crystal	space group	functional	result
intermetallic CrIr8	I4/mmm, #139	r2SCAN+SOC	magnetic anisotropy ΔE -2.8 meV per magnetic atom
Mn2InC	P63/mmc	r2SCAN+SOC	magnetic anisotropy ΔE 0.19 meV per magnetic atom
Ti2FeNiIr2Ga2	P-4m2	r2SCAN+SOC	magnetic anisotropy ΔE 1.1 meV per magnetic atom
Cs4Mn2PdF12 (cesium manganese palladium fluoride)	I41/amd, #141	r2SCAN+SOC	magnetic anisotropy ΔE -0.19 meV per magnetic atom
Co8NiSi4B2	I-42m	r2SCAN+SOC	magnetic anisotropy ΔE 0.039 meV per magnetic atom; anisotropy field 1.6 T
Al2CuIr2FeTi2	P-4m2, #115	r2SCAN+SOC	magnetic anisotropy ΔE 1.1 meV per magnetic atom
NiMn2Te4 (nickel manganese telluride)	C2/m, #12	r2SCAN+SOC	magnetic anisotropy ΔE 0.25 meV per magnetic atom
CrRuAs2 (chromium ruthenium arsenide)	Pmn21, #31	r2SCAN+SOC	magnetic anisotropy ΔE 0.18 meV per magnetic atom
Fe2Ca2Si2N	C2/m, #12	r2SCAN+SOC	magnetic anisotropy ΔE 0.20 meV per magnetic atom
Cr2S2ICl	Pmm2, #25	r2SCAN+SOC	magnetic anisotropy ΔE 0.11 meV per magnetic atom
Ti5CrRu6	Immm	r2SCAN+SOC	magnetic anisotropy ΔE 0.33 meV per magnetic atom
Mn4AuGaC2 (manganese gold gallium carbide)	P-6m2, #187	r2SCAN+SOC	magnetic anisotropy ΔE -0.15 meV per magnetic atom
HfMnPt2	P4/mmm	r2SCAN+SOC	magnetic anisotropy ΔE -1.7 meV per magnetic atom
intermetallic FePtAu2	P4mm, #99	r2SCAN+SOC	magnetic anisotropy ΔE -1.0 meV per magnetic atom
intermetallic Co2HfAl	Fm-3m, #225	r2SCAN+SOC	magnetic anisotropy ΔE -0.24 meV per magnetic atom
intermetallic TiFePt6	P4/mmm, #123	r2SCAN+SOC	magnetic anisotropy ΔE 0.29 meV per magnetic atom